At the DD-PBE0 on HSE06 geometries level, the O–Si complex (O_N–Si_Al) in wurtzite AlN (charge -1, spin 1/2, about Cs symmetry, nucleus: N with 4 Al at 1.88 to 1.90 Å, 3.62 Å from the atom with the most spin, mean of 2 alike) shows an isotropic ¹⁴N hyperfine coupling a of 17.8 MHz, an axial ¹⁴N hyperfine coupling b (A∥ = a + 2b) of 1.23 MHz, a quadrupole coupling eQVzz/h of ¹⁴N of -0.20 MHz and a net spin on the atom (in its Voronoi cell) of 0.033 electrons.